DD-PBE0 on HSE06 geometries run on polar orthorhombic hafnium(IV) oxide [Pca2₁], aluminum dopant on a hafnium site, charge 0, spin 1/2, about C1 symmetry, nucleus: Hf with 7 O at 2.01 to 2.36 Å, 2.36 Å from the atom with the most spin (remark: a lower, rearranged state exists; the electron may be partly the host's own; the isotropic part lacks core polarization) finished: ¹⁷⁷Hf isotropic hyperfine parameter a_iso = -9.31 MHz, ¹⁷⁷Hf anisotropic hyperfine parameter b (A∥ = a + 2b) = 0.10 MHz